DFT-PBEsol gives TaNbRu2Co2 (#44) a DOS within ~0.2 eV of EF of 1.337 states/eV per atom.
OFR2 predicts that rutile-type RuO2 (+6.75% [100]/[001] shear strain) has a DOS within ~0.2 eV of EF of 0.560 states/eV per atom, a ΔE vs. the undeformed cell of 16.78 meV atom⁻¹ and a τ of 7.710 GPa.
DFT-PBEsol gives Co2C (P-31m) (on the lattice of Co2N) a DOS within ~0.2 eV of EF of 1.114 states/eV per atom.
MN15-L gives TiFe3Al2 (#123) (-3.6% equibiaxial strain in (001)) (remark: doubtful) a DOS within ~0.2 eV of EF of 0.818 states/eV per atom, a spin polarization near the Fermi level of -66.93 % and a maximum local spin moment of 2.506 μB.
optB88-vdW gives hexagonal TaB2 a DOS within ~0.2 eV of EF of 0.344 states/eV per atom and a ⟨vF⟩ of 8.554 10⁵ m/s.
WC gives Cu2RhAl3 (#123) (in the Ru2RhAl3 lattice) a DOS within ~0.2 eV of EF of 0.331 states/eV per atom.
r2SCAN+SOC predicts that SrMgAg5 (I-4m2) (+1% biaxial strain in the (001) plane) has a DOS within ~0.2 eV of EF of 0.364 states/eV per atom.
MS2 predicts that V6CrRu (#65) has a DOS within ~0.2 eV of EF of 1.089 states/eV per atom.
SCAN gives Ti2Mo2CN (Imm2) (-3% biaxial strain in the (100) plane) a DOS within ~0.2 eV of EF of 0.805 states/eV per atom.
DFT-PBEsol predicts that Mn2Co3Al (Cmmm) has a DOS within ~0.2 eV of EF of 0.437 states/eV per atom, a spin polarization near the Fermi level of 89.15 % and a maximum local spin moment of 2.645 μB.
DFT-PBEsol predicts that Co7Sn (#225) has a DOS within ~0.2 eV of EF of 1.313 states/eV per atom, a spin polarization near the Fermi level of -67.43 % and a maximum local spin moment of 1.680 μB.
WC gives Ta2WGe2 (#127) (+3% equibiaxial strain in (001)) a DOS within ~0.2 eV of EF of 0.598 states/eV per atom.
DFT-r2SCAN gives BaPtSi3 (#107) a DOS within ~0.2 eV of EF of 0.328 states/eV per atom.
PBEsol+SOC predicts that CaGa2 (#191) has a DOS within ~0.2 eV of EF of 0.431 states/eV per atom and a ⟨vF⟩ of 7.214 10⁵ m/s.
DFT-r2SCAN predicts that Ti4TaCrSi4 (P3m1) has a DOS within ~0.2 eV of EF of 0.418 states/eV per atom, a spin polarization near the Fermi level of 6.94 % and a maximum local spin moment of 3.149 μB.
mBEEF gives Ni3C2 (P4/mbm) (at 6 GPa) a DOS within ~0.2 eV of EF of 0.654 states/eV per atom.
BLYP gives Rh2Cu7 (#162) a DOS within ~0.2 eV of EF of 0.477 states/eV per atom.
vdW-DF-cx predicts that Ta3NbRu3Co (#38) has a DOS within ~0.2 eV of EF of 0.889 states/eV per atom.
DFT-HSE06 gives BaAlTe2F (P4/mmm) (on the lattice of BaScTe2F) a DOS within ~0.2 eV of EF of 0.199 states/eV per atom.
DFT-PBEsol predicts that PdSi (#12) (in the NiSi lattice) has a DOS within ~0.2 eV of EF of 0.238 states/eV per atom, a G_VRH of 76.36 GPa, an isotropic Young's modulus in the Voigt–Reuss–Hill (VRH) scheme of 216.7 GPa, a Poisson's ratio (Hill) of 0.419, a speed of sound (longitudinal, polycrystalline) of 7.614 km/s and a polycrystalline transverse sound velocity of 2.842 km/s.
WC predicts that Ta4N5 (#87) (-3% equibiaxial strain in (100)) has a DOS within ~0.2 eV of EF of 0.184 states/eV per atom.
DFT-r2SCAN predicts that HfZr2Ge2 (#156) has a DOS within ~0.2 eV of EF of 0.570 states/eV per atom.
DFT-HSE06 predicts that LuScMn4C4 (#22) (+1.2% equibiaxial strain in (001)) has a DOS within ~0.2 eV of EF of 0.290 states/eV per atom, a ΔE vs. the undeformed cell of 3.688 meV atom⁻¹ and a mean in-plane stress σ∥ (positive = tensile) of 4.599 GPa.
SCAN+rVV10 predicts that ScPt5Sn2 (#139) has a DOS within ~0.2 eV of EF of 0.410 states/eV per atom.
r2SCAN+D3(BJ)-ATM predicts that Hf3Al (#223) (in the Nb3Al lattice) has a DOS within ~0.2 eV of EF of 0.931 states/eV per atom.
OFR2 gives Pb2HfNbO6 (#123) (remark: doubtful) a DOS within ~0.2 eV of EF of 0.421 states/eV per atom.
DFT (LDA) gives Hf3Ta3Si4 (#38) (ε_[100] = +2%, uniaxial) a DOS within ~0.2 eV of EF of 0.316 states/eV per atom.
PBEsol+D3(BJ) gives Ga2B2As3Sb (#156) (+1% equibiaxial strain in (10-10)) a DOS within ~0.2 eV of EF of 0.196 states/eV per atom.
optB86b-vdW predicts that NiCu (Pm-3m) (on the lattice of IrCu) has a DOS within ~0.2 eV of EF of 1.727 states/eV per atom, a ⟨vF⟩ of 1.722 10⁵ m/s, a spin polarization near the Fermi level of -63.35 % and a maximum local spin moment of 0.267 μB.
DFT-r2SCAN predicts that Cu2GeS3 (Imm2) (+1.5% biaxial strain in the (001) plane) has a DOS within ~0.2 eV of EF of 0.075 states/eV per atom.
DFT-HSE06 predicts that TiW2Al5 (#123) has a DOS within ~0.2 eV of EF of 0.311 states/eV per atom.
DFT-PBEsol gives L11 PtCo a DOS within ~0.2 eV of EF of 1.010 states/eV per atom, a ⟨vF⟩ of 4.102 10⁵ m/s, a spin polarization near the Fermi level of -64.26 % and a maximum local spin moment of 1.930 μB. In experiments on PtCo (CuAuI type, P4/mmm), the ordered moment is 1.6 μB (for Co, atomically ordered).